crystal & symmetry & system & functional & remark & isotropic ¹⁹³Ir hyperfine coupling a [MHz] \\
\hline
wurtzite GaN & P63mc & Ir on Ga's site, charge 0, spin 1, about Cs symmetry, nucleus: Ir with 4 N at 2.02 to 2.13 Å, part of the defect and with the most spin & HSE & transition-metal guests' couplings missed their lab check; much of the isotropic part may be the PAW potential's error; the PAW potential made test molecules' isotropic parts too large; the orbital term is left out, and may be large; the isotropic part lacks core polarization; in a test radical the isotropic part was over 25% off the all-electron value & -61.7 \\